Computed values

MgCu<sub>2</sub>GeSeS<sub>3</sub> [Cm] by DFT-r2SCAN => modulus of rigidity 29 GPa, modulus of elasticity in tension 77 GPa
MgNiP [Pnma] by DFT-r2SCAN => net magnetization 0.00 μB/atom